Computed values

magnesium telluride (MgTe) (space group No. 129) was studied in r²SCAN+rVV10, where its electron effective mass in the ab plane equals 0.40 m₀ and its c-axis electron effective mass equals 0.62 m₀.
Within r2SCAN, PtAgPS<sub>2</sub> (space group No. 36) is found to have a c-axis electron effective mass of 0.27 m₀, an effective mass of electrons along the crystallographic a axis of 0.29 m₀ and an electron effective mass along b of 0.55 m₀.
Within r²SCAN+U+rVV10, TiTlNa<sub>2</sub>Cl<sub>6</sub> (space group No. 1) is found to have an electron mass 21° off the [01−1] direction of 9.5 m₀, an electron mass 25° off the [111] direction of 15 m₀ and an electron mass 7° off the [1−10] direction of 20 m₀.
ZrSnSe4 (space group Imm2) was studied in r²SCAN+rVV10, where its electron effective mass along b equals 0.15 m₀ and its effective mass of electrons along the crystallographic a axis equals 1.6 m₀.
Within r²SCAN+rVV10, Cd<sub>4</sub>CsP<sub>3</sub> (space group No. 123) is found to have an electron effective mass in the ab plane of 0.19 m₀ and a c-axis electron effective mass of 7.0 m₀.
Within r²SCAN+U, FeAs<sub>2</sub>O<sub>6</sub> (space group No. 12) is found to have a conduction-band effective mass 2° off the bc-plane normal of 0.33 m₀, an electron effective mass along b of 0.34 m₀ and an electron effective mass at 2° from the c axis of 0.46 m₀.
Within r²SCAN+U, BaMn<sub>2</sub>P<sub>4</sub>O<sub>14</sub> (space group No. 2) is found to have an electron mass 17° off the [1−10] direction of 1.0 m₀ and an electron mass 18° off the [110] direction of 2.3 m₀.
SrBi15Ti12O48 (space group P1) was studied in r2SCAN, where its electron mass 4° off the [1−10] direction equals 1.7 m₀ and its m<sub>e</sub>* at 23° from a equals 5.1 m₀.
Within r²SCAN+rVV10, TaBa<sub>2</sub>As<sub>3</sub> (space group No. 64) is found to have an effective mass of electrons along the crystallographic a axis of 0.13 m₀, a c-axis electron effective mass of 0.92 m₀ and an electron effective mass along b of 2.2 m₀.
Within r²SCAN+rVV10, Tl2Ce2PaS6 (space group C2/m) is found to have an electron mass 12° off the [10−1] direction of 3.3 m₀, an electron effective mass along b of 5.2 m₀ and an electron mass 8° off the [101] direction of 12 m₀.
Within r²SCAN+rVV10, C<sub>15</sub>H<sub>11</sub>NO<sub>2</sub> (space group No. 2) is found to have an electron effective mass m<sub>e</sub>* (3° off the b-axis) of 5.1 m₀ and a conduction-band effective mass 10° off the bc-plane normal of 49 m₀.
sodium yttrium borohydride (NaY(BH<sub>4</sub>)<sub>4</sub>) (space group No. 63) was studied in r2SCAN, where its effective mass of electrons along the crystallographic a axis equals 0.99 m₀, its electron effective mass along b equals 1.0 m₀ and its c-axis electron effective mass equals 3.5 m₀.
Within r2SCAN, OsCs<sub>2</sub>O<sub>2</sub>F<sub>4</sub> (space group No. 139) is found to have an electron effective mass in the ab plane of 5.1 m₀ and a c-axis electron effective mass of 8.6 m₀.
AuBO<sub>3</sub> (space group No. 14) was studied in r²SCAN+rVV10, where its c-axis electron effective mass equals 0.60 m₀, its electron effective mass along b equals 0.95 m₀ and its electron effective mass m* parallel to the reciprocal axis a* equals 20 m₀.
Within r2SCAN, Na2MgSn2S6 (space group C2/m) is found to have an effective mass of electrons along the crystallographic a axis of 0.49 m₀, an electron effective mass along b of 0.96 m₀ and an effective electron mass along c* of 1.2 m₀.
Within r2SCAN, Zr<sub>4</sub>Sr<sub>4</sub>O<sub>11</sub> (space group No. 6) is found to have an electron effective mass at 44° from the c axis of 0.75 m₀, a conduction-band effective mass 44° off the bc-plane normal of 1.1 m₀ and an electron effective mass along b of 1.8 m₀.
C<sub>19</sub>H<sub>14</sub>N<sub>4</sub>OS (space group No. 2) was studied in r²SCAN+rVV10, where its electron effective mass m<sub>e</sub>* (2° off the b-axis) equals 2.3 m₀ and its conduction-band effective mass at 6° from the normal to the (001) plane equals 26 m₀.
RaLiAs (space group No. 194) was studied in r²SCAN+rVV10, where its electron effective mass in the ab plane equals 0.36 m₀ and its c-axis electron effective mass equals 0.097 m₀.
Within r²SCAN+rVV10, PdCuAg<sub>2</sub>Cl<sub>6</sub> (space group No. 1) is found to have an electron mass 19° off the [1−1−1] direction of 3.4 m₀ and an electron effective mass m<sub>e</sub>* (11° off the b-axis) of 6.5 m₀.
InMnTlI<sub>4</sub> (space group No. 11) was studied in r²SCAN+U+rVV10, where its electron mass 18° off the [101] direction equals 0.50 m₀, its electron effective mass along b equals 0.56 m₀ and its electron mass 8° off the [10−1] direction equals 0.70 m₀.
C<sub>12</sub>H<sub>7</sub>N<sub>3</sub>OS (space group No. 9) was studied in r²SCAN+rVV10, where its c-axis electron effective mass equals 1.6 m₀ and its electron effective mass along b equals 16 m₀.
Ba<sub>3</sub>Ti<sub>3</sub>O<sub>12</sub>B<sub>2</sub> (space group No. 189) was studied in r2SCAN, where its electron effective mass in the ab plane equals 2.8 m₀ and its c-axis electron effective mass equals 0.58 m₀.
CrCaSi<sub>2</sub>O<sub>6</sub> (space group No. 15) was studied in r²SCAN+U, where its conduction-band effective mass 3° off the bc-plane normal equals 2.7 m₀, its electron effective mass along b equals 7.1 m₀ and its electron effective mass at 3° from the c axis equals 7.9 m₀.
RaMgBiH (space group P3m1) was studied in r²SCAN+rVV10, where its electron effective mass in the ab plane equals 0.19 m₀ and its c-axis electron effective mass equals 0.77 m₀.